DFT results

Crystal & Space group & System & Method & Calculated largest gap near EF [eV] & Calculated HOMO-LUMO energy gap ΔEHL [eV] & measured \\
\hline
monoclinic ordered Mg0.4Zn0.6O & C2/m & point defect F_O (site 1 of 3), 1 out of 15 & GGA-PBEsol & 1.417 & 0.000 & Mg0.4Zn0.6O (alloy, wurtzite, P63mc): optical gap 4.35 eV (film, 298 K, direct-gap plot, excitonic edge, barrier layer, optical transmittance) \\
ZnScGaO4 & R3m & - & MS2 & 2.485 & 2.485 & - \\